Computed values

* reduced-density amorphous InGaZnO₄ (ρ = 4.75 g cm⁻³), Ga atom (bonded to 4 O; 2.33 Å from the defect) at interstitial H (charge -1; as a hydroxyl; nearest metals Ga at 2.3 Å, In at 2.6 Å, Zn at 3.0 Å, Ga at 3.1 Å and In at 3.1 Å): r2SCAN (remark: not checked against measurements; a learned potential made the glass; metals trap two of the electrons, and in HSE06 such forms are almost never as stable as charge +1; without the cell's charged background, about 0.2 eV higher per unit of positive charge; with the core hole its sign may differ) ΔEB(Ga 1s, initial state) with respect to the pristine-film Ga average -0.06 eV, initial-state chemical shift of the Ga 1s XPS binding energy from the same atom's defect-free value 0.10 eV